Calculations on trigonal AuIr2Ba6 in P-31m with DFT-r2SCAN yield a g(E_F) of 0.56 per eV per atom.
Calculations on rhombohedral ordered SnSe0.5S0.5 in R-3m with r²SCAN+rVV10 yield a g(E_F) of 0.016 per eV per atom.
Calculations on hexagonal Cu4PdLa in P-6m2 with DFT-r2SCAN yield a g(E_F) of 0.47 per eV per atom.
Calculations on Ti2Rh5Ga in Pbam with DFT-r2SCAN yield a g(E_F) of 0.56 per eV per atom.
With DFT-r2SCAN, we obtain for tetragonal AuFeLa2C in P4/mmm a g(E_F) of 0.56 per eV per atom.
Calculations on Ti2CrRh9 in P4/mmm with DFT-r2SCAN yield a g(E_F) of 0.78 per eV per atom.
Calculations on monoclinic Nb3BaTe3 in P21/m with r²SCAN+rVV10 yield a g(E_F) of 0.35 per eV per atom.
Calculations on monoclinic Bi6PtPd in C2/m with r²SCAN+rVV10 yield a g(E_F) of 0.51 per eV per atom.